| compound | space group | theory | E(VB) − E(VB−1) [eV] |
|---|---|---|---|
| monoclinic C₁₀H₁₅N₅O₄ | P2₁ | r2SCAN+rVV10 | 0.05 |
| ZrS2 | R-3m | r2SCAN+rVV10 | 0.03 |
| orthorhombic Fr₂Li₃GaO₄ | Ibam | r2SCAN meta-GGA | 0.00 |
| fergusonite HoTaO₄ | C2/c | r2SCAN meta-GGA | 0.21 |